First-principles data

An O atom (bonded to 2 In, 1 Ga and 1 Zn; 2.73 Å from the defect) at an O vacancy holding one H (charge +1; as H on metal; the missing O was bonded to 2 In and 2 Zn; nearest metals Zn at 2.0 Å, In at 2.1 Å, In at 2.4 Å, Zn at 2.5 Å and Zn at 3.5 Å) in amorphous In-Ga-Zn-O (In:Ga:Zn = 2:1:3) was studied in r2SCAN (remark: such values missed their lab check; a learned potential made the glass), where its quadrupole coupling C_Q of ¹⁷O equals -2.09 MHz and its field-gradient asymmetry η equals 0.69.
An O atom (bonded to 1 In, 1 Ga and 2 Zn at 1.89 to 2.46 Å) in amorphous In-Ga-Zn-O (In:Ga:Zn = 2:1:2) (defect-free, melt-quenched sample 6) was studied in HSE06 on r²SCAN geometries (remark: such values missed their lab check; a learned potential made the glass), where its quadrupole coupling C_Q of ¹⁷O equals -2.33 MHz.
An O atom (bonded to 2 In and 1 Zn; 2.61 Å from the defect) at interstitial H (charge -1; as H on metal; nearest metals Zn at 1.7 Å, In at 1.9 Å, In at 3.1 Å, Zn at 3.2 Å and In at 3.2 Å) in amorphous In-Ga-Zn oxide (In:Ga:Zn = 4:1:1) was studied in r2SCAN (remark: such values missed their lab check; a learned potential made the glass; usually not the lowest form at this charge), where its quadrupole coupling C_Q of ¹⁷O equals 5.87 MHz and its field-gradient asymmetry η equals 0.56.
An O atom (bonded to 3 Ga; 2.86 Å from the defect) (the lower in coupling of 2 such) at interstitial H (charge +1; as a hydroxyl; nearest metals Ga at 2.5 Å, Ga at 2.5 Å, Ga at 2.8 Å, Ga at 2.9 Å and Ga at 3.2 Å) in Ga₂O₃ in the amorphous state was studied in HSE06 on r²SCAN geometries (remark: such values missed their lab check; a learned potential made the glass; includes a lasting rearrangement of the glass), where its quadrupole coupling C_Q of ¹⁷O equals 5.37 MHz.
An O atom (bonded to 2 In, 1 Ga and 1 Zn; 2.86 Å from the defect) at an O vacancy (charge 0; the missing O was bonded to 1 In and 2 Ga; nearest metals Ga at 1.1 Å, Ga at 1.7 Å, In at 2.6 Å, In at 3.0 Å and Zn at 3.3 Å) in amorphous In-Ga-Zn oxide (In:Ga:Zn = 2:1:1) was studied in r2SCAN (remark: such values missed their lab check; a learned potential made the glass; the sign means little, as η is near 1), where its quadrupole coupling C_Q of ¹⁷O equals 1.48 MHz and its field-gradient asymmetry η equals 0.96.
An O atom (bonded to 2 In and 2 Zn at 1.94 to 2.20 Å) in amorphous In-Zn-O with In:Zn = 1:2 (defect-free, melt-quenched sample 6) was studied in r2SCAN (remark: such values missed their lab check; a learned potential made the glass), where its quadrupole coupling C_Q of ¹⁷O equals -2.05 MHz and its field-gradient asymmetry η equals 0.70.
Within LAK on r²SCAN geometries, an O atom (bonded to 4 In; 2.77 Å from the defect) at an O vacancy holding two H (charge +2; as one H on metal and a hydroxyl; the missing O was bonded to 3 In; nearest metals In at 2.2 Å, In at 2.3 Å, In at 2.4 Å, In at 3.2 Å and In at 3.2 Å) in In₂O₃ in the amorphous state (remark: such values missed their lab check; a learned potential made the glass) is found to have a quadrupole coupling C_Q of ¹⁷O of 1.88 MHz.
An O atom (bonded to 3 Ga; 3.35 Å from the defect) at an O vacancy (charge 0; the missing O was bonded to 3 Ga; nearest metals Ga at 1.5 Å, Ga at 1.7 Å, Ga at 2.4 Å, Ga at 3.1 Å and Ga at 3.4 Å) in amorphous Ga-Zn-O with Ga:Zn = 5:1 was studied in HSE06 on r²SCAN geometries (remark: such values missed their lab check; a learned potential made the glass), where its quadrupole coupling C_Q of ¹⁷O equals 5.98 MHz.